Calculated properties

Task: estimate the OFR2 result for AlWCN (P3m1).
Answer: formation enthalpy -0.3 eV per atom

Q: What does r²SCAN+D3(BJ) give for Sc₂Sb₂S₃Te₃ (R3̄m)?
A: The formation enthalpy is -1.1 eV per atom.

Task: estimate the PET-MAD-S 1.6 (machine-learned potential) result for Be₂Zn₄Se₄STe (P1).
Answer: formation enthalpy -0.8 eV per atom

Task: estimate the DFT (PBEsol) result for the sodium silver bismuth chloride NaAg₂BiCl₆ (R3).
Answer: formation enthalpy -1.0 eV per atom

Q: What does optB88-vdW give for Hf2TeSeS8 (P-1) (remark: doubtful: it includes the strain energy of another functional's geometry)?
A: The formation enthalpy is -0.9 eV per atom.

Task: estimate the PET-MAD-S 1.6 (machine-learned potential) result for Hg3SeTe2 (P63mc).
Answer: formation enthalpy -0.2 eV per atom

Task: estimate the PET-OMat-S (machine-learned potential) result for intermetallic CdRuPdIn (F4̄3m).
Answer: formation enthalpy -0.1 eV per atom

Task: estimate the BEEF-vdW result for the scandium silver telluride ScAgTe₂ (P4̄m2) (remark: doubtful: it relaxed to a cell whose proportions differ from the given one's by over 8%).
Answer: formation enthalpy -0.7 eV per atom

Task: estimate the r²SCAN+D3(BJ) result for YHTe₂ (P2₁/m).
Answer: formation enthalpy -1.0 eV per atom

Q: What does DFT (PBEsol) give for the potassium barium arsenide KBaAs (P6₃/mmc)?
A: The formation enthalpy is -0.8 eV per atom.

Q: What does r²SCAN+D3(BJ) give for the copper indium tungsten oxide CuInW₂O₈ (C2/c)?
A: The formation enthalpy is -2.0 eV per atom.

Task: estimate the HSE06 hybrid DFT result for intermetallic W₂TaAl (P4₂/mmc) (remark: doubtful: it includes the strain energy of another functional's geometry).
Answer: formation enthalpy -0.1 eV per atom

Task: estimate the DFT (PBEsol) result for intermetallic BaPdInGa (R3m).
Answer: formation enthalpy -0.5 eV per atom

Q: What does DFT-LDA give for In₅NP₃As (Imm2) (remark: doubtful: it includes the strain energy of another functional's geometry)?
A: The formation enthalpy is -0.1 eV per atom.

Task: estimate the optPBE-vdW result for intermetallic V₃Ru (Immm).
Answer: formation enthalpy -0.3 eV per atom

Task: estimate the r2SCAN meta-GGA result for Na₃Sr₂CaAsSb₂ (Amm2).
Answer: formation enthalpy -1.0 eV per atom

Q: What does TM give for Zr6CSb (R-3)?
A: The formation enthalpy is -0.5 eV per atom.

Q: What does DFT (PBEsol) give for Al₄Si₄AsP₃ (Cm)?
A: The formation enthalpy is -0.3 eV per atom.

Task: estimate the PET-MAD-S 1.6 (machine-learned potential) result for HfPdGeSi (Pmn2₁).
Answer: formation enthalpy -0.4 eV per atom

Task: estimate the MACE-MPA-0 (machine-learned potential) result for D022 WNi₃.
Answer: formation enthalpy -0.1 eV per atom

Q: What does r2SCAN meta-GGA give for intermetallic Au₂Mg₃ (R3̄m)?
A: The formation enthalpy is -0.3 eV per atom.

Q: What does r²SCAN+SOC give for FrLiHgTeSe (C222₁)?
A: The formation enthalpy is -1.0 eV per atom.

Task: estimate the vdW-DF result for the strontium lutetium gold sulfide SrLuAuS₃ (Cmcm) (remark: doubtful: it includes the strain energy of another functional's geometry).
Answer: formation enthalpy -1.7 eV per atom

Task: estimate the r²SCAN+SOC result for the strontium tin sulfide Sr₂SnS₄ (Ama2).
Answer: formation enthalpy -1.7 eV per atom

Task: estimate the vdW-DF3-opt1 result for AuSbTe (C2/c) (remark: doubtful: it includes the strain energy of another functional's geometry).
Answer: formation enthalpy -0.1 eV per atom

Q: What does HSE06 hybrid DFT give for Y2Sc2AlN5 (Immm)?
A: The formation enthalpy is -1.7 eV per atom.

Q: What does PET-OMat-S (machine-learned potential) give for Rb2AsPSe6 (Imm2)?
A: The formation enthalpy is -0.5 eV per atom.

Task: estimate the HSE06 hybrid DFT result for the lithium silver chloride Li₃AgCl₄ (I4̄2m).
Answer: formation enthalpy -1.6 eV per atom

Q: What does r2SCAN meta-GGA give for Mg6ZrO8 (Fm-3m)?
A: The formation enthalpy is -3.0 eV per atom.

Task: estimate the MS2 result for NbVAl2 (I4/mmm) (remark: doubtful: it includes the strain energy of another functional's geometry).
Answer: formation enthalpy -0.3 eV per atom

Q: What does MS1 give for calcite-type InBO₃ (R3̄c)?
A: The formation enthalpy is -2.1 eV per atom.

Task: estimate the GAM result for LaYOs₂Ge₂Si₄ (Amm2).
Answer: formation enthalpy -0.4 eV per atom